Calculated properties

We ran r2SCAN+rVV10 on Ca/O co-substituted wurtzite AlN (8.33% of cation sites Ca, 8.33% of anion sites O) (zero pressure, one Al44Ca4N44O4 SQS) and found that its mean in-plane Born effective charge of O (plane normal to c) is -2.22 e and its mean Z*∥(O), parallel to c is -2.37 e.
When wurtzite Al0.67Sc0.33N with C on 4.17% of the anion sites and O on 4.17% of the anion sites (stress-free, one quasi-random Al32Sc16C2N44O2 cell) is calculated with r2SCAN+rVV10, the mean in-plane Born effective charge of O (plane normal to c) is -2.41 e, the mean Z*∥(O), parallel to c is -2.48 e, the mean in-plane Born effective charge of C (plane normal to c) is -2.54 e and the mean Z*∥(C), parallel to c is -3.43 e.
When wurtzite Zn0.67Mg0.33O:Ce with 2.08% cation-site substitution and 2.08% of cation sites vacant for charge compensation (zero pressure, one Zn30Mg16CeO48 SQS) is calculated with r2SCAN+rVV10, the mean in-plane Born effective charge of O (plane normal to c) is -1.99 e and the mean Z*∥(O), parallel to c is -2.06 e.